r2SCAN+rVV10 predicts that cubic ScSe(100)/cubic LaN(100) (remark: this method failed a lab check: work of separation) has an interface separation energy of 1.96 J m-2. r2SCAN+rVV10 gives Rh(001) on a spinel-structured ZnGa₂O₄(001) substrate an interface spacing of 1.82 angstrom. r2SCAN meta-GGA gives ScAlSi [Cmcm] (partner: Cu(001), face: (1 1 0)) a work of adhesion Wad on Cu(001) (r2SCAN) of 2.33 J m-2 and a r2SCAN wetting ratio with Cu(001) of 0.667. a dielectric-dependent hybrid + spin-orbit coupling predicts that KTaO3/SrTiO3 on Ba0.5Ca0.5TiO3(001) (remark: this method failed a lab check: barrier for electrons) has an electron barrier from the first layer into the second layer of 0.110 eV. r2SCAN+rVV10 predicts that hexagonal Nb₂AlC(0001)/fcc Au(110), fit 3 has an interface separation energy of 3.93 J m-2, a shortest nearest-neighbor distance across the interface of 2.68 angstrom and a junction contact potential of -0.301 eV. r2SCAN+rVV10 gives fcc Pd(100)/tetragonal AlInAs₂(001) [zincblende (100)] (remark: this method failed a lab check: work of separation) an interface separation energy of 2.40 J m-2. r2SCAN+rVV10 predicts that MAX-phase Zr₂InN(0001)/tetragonal Sn(101) has an interface separation energy of 3.41 J m-2, a shortest nearest-neighbor distance across the interface of 3.01 angstrom and a junction contact potential of 0.507 eV. r2SCAN meta-GGA predicts that the (111) Ca₆TiO₈ surface [Fm3̄m] has a surface formation energy of 1.62 J m-2. r2SCAN+rVV10 predicts that fcc Pd(110)/tetragonal La₂O₂Te(103), fit 2 has a shortest nearest-neighbor distance across the interface of 2.08 angstrom and an interface dipole barrier of 1.14 eV. r2SCAN+rVV10 with HSE06 band edges gives Fm-3m SrS(100) on Fm-3m Na2Se(111) a hole barrier from the film into the substrate of -0.134 eV and an electron barrier from the substrate into the film of 0.335 eV. r2SCAN+rVV10 with HSE06 band edges gives Fm-3m HoTe(100) on Pnma Sb2Se3(100) (remark: this method failed a lab check: a barrier's change between two metals on one substrate; 4f levels left out) a Schottky barrier height for electrons of 0.111 eV and a Schottky barrier height for holes of 1.23 eV. r2SCAN+rVV10 predicts that orthorhombic FeP₂(101)/cubic GaAs(100) has a shortest nearest-neighbor distance across the interface of 2.33 angstrom. r2SCAN+rVV10 predicts that P63/mmc MnSb(10-10) on R-3m Ca2AsI(10-14) (remark: this method failed a lab check: work of separation) has an interface separation energy of 0.529 J m-2. r2SCAN meta-GGA gives CoPd/HfO₂ (remark: a learned potential made the glass; this method failed a lab check: effective work function on HfO₂) a Φm,eff of 4.68 eV. HSE06 + spin-orbit coupling predicts that the Ga₀.₃₇₅Al₀.₆₂₅N–Ga₀.₁₂₅Al₀.₈₇₅N heterointerface, coherently strained to (0001)-oriented GaN (remark: this method failed a lab check: barrier for holes) has a hole barrier from the first layer into the second layer of 0.125 eV. HSE06 + spin-orbit coupling predicts that the Al0.6875In0.3125As–Al0.25In0.75As heterointerface, coherently strained to (110)-oriented Al0.6875In0.3125As has an electron barrier from the first layer into the second layer of -0.563 eV, a hole barrier from the first layer into the second layer of -0.411 eV, a theoretical band gap of the first layer of 1.88 eV and a theoretical band gap of the second layer of 0.908 eV.